DFT results

HSE06 run on Ga2B3N3P2 [I-4m2, no. 119], at 6 GPa (remark: doubtful) finished: DOS within ~0.2 eV of EF = 0.179 states/eV per atom